DFT results

formula	theory	remark	static dielectric constant ε_0
a-Hf0.5Si0.3Zr0.13La0.07O1.96	DFT (r2SCAN)	a learned potential made the glass	14.193
a-Ti0.58Zr0.26Ta0.16O2.08	DFT (r2SCAN)	a learned potential made the glass	24.855
amorphous Ti71Hf15Zr14 oxide	DFT (r2SCAN)	a learned potential made the glass	27.140
amorphous silicon aluminum oxynitride (Al/(Si+Al) = 0.21, N/(N+O) = 0.78)	DFT (r2SCAN)	a learned potential made the glass	7.917
a-Ge0.07Te0.38Se0.55	r²SCAN+rVV10	a learned potential made the glass	22.0
a-Ta0.55Ga0.27Pb0.18O1.96	DFT (r2SCAN)	a learned potential made the glass	18.006
a-Hf0.92Si0.08O2	DFT (r2SCAN)	a learned potential made the glass	18.051
a-Zr0.41Si0.26Al0.23Hf0.1O1.89	DFT (r2SCAN)	a learned potential made the glass	13.148
a-Al0.67Ba0.23Si0.1O1.43	DFT (r2SCAN)	a learned potential made the glass	9.488
amorphous Si60B20Ca20 oxide	DFT (r2SCAN)	a learned potential made the glass	5.578
a-Ge0.5Te0.23Se0.27	DFT (r2SCAN)	a learned potential made the glass	27.716
a-Ti0.83Si0.17O2	DFT (r2SCAN)	a learned potential made the glass	21.047
amorphous silicon aluminum boron oxynitride (Al/(Si+Al+B) = 0.14, B/(Si+Al+B) = 0.08, N/(N+O) = 0.14)	DFT (r2SCAN)	a learned potential made the glass	4.707
a-Si0.84Zn0.16O1.84	DFT (r2SCAN)	a learned potential made the glass	4.523
a-In0.84Sn0.16Ox	DFT (r2SCAN)	a learned potential made the glass	16.532
a-As0.05Te0.5S0.45	r²SCAN+rVV10	a learned potential made the glass	24.1
a-Ge0.37Se0.13S0.5	DFT (r2SCAN)	a learned potential made the glass	8.482
a-In0.12Sb0.4Te0.27Se0.21	DFT (r2SCAN)	a learned potential made the glass	38.774
amorphous Si71Al23Y6 oxide	DFT (r2SCAN)	a learned potential made the glass	5.035
amorphous Hf50Al18Si18Zr14 oxynitride with 44% N	DFT (r2SCAN)	a learned potential made the glass	20.610
a-In0.51Sn0.32Ga0.17Ox	DFT (r2SCAN)	a learned potential made the glass	14.086
amorphous As25Ge24Te51	DFT (r2SCAN)	a learned potential made the glass	22.867
amorphous silicon aluminum oxynitride (Al/(Si+Al) = 0.13, N/(N+O) = 0.18)	DFT (r2SCAN)	a learned potential made the glass	5.037
a-Ge0.16As0.17Se0.67	DFT (r2SCAN)	a learned potential made the glass	9.599
a-Al0.56Sr0.27Si0.17O1.45	DFT (r2SCAN)	a learned potential made the glass	8.865
a-Sb-Se (50 at.% Se, balance Sb)	DFT (r2SCAN)	a learned potential made the glass	27.413
amorphous Sn61Ga22Zn17 oxide	DFT (r2SCAN)	a learned potential made the glass	14.621
amorphous hafnium aluminum zirconium oxynitride (Al/(Hf+Al+Zr) = 0.26, Zr/(Hf+Al+Zr) = 0.13, N/(N+O) = 0.42)	DFT (r2SCAN)	a learned potential made the glass	21.549
a-Ti0.54Si0.46O2	DFT (r2SCAN)	a learned potential made the glass	10.172
a-Ge0.13Te0.35Se0.52	DFT (r2SCAN)	a learned potential made the glass	18.052
amorphous Si92B8 oxynitride with 7% N	DFT (r2SCAN)	a learned potential made the glass	3.845
amorphous In46Sn28Zn18Ga8 oxide	DFT (r2SCAN)	a learned potential made the glass	14.814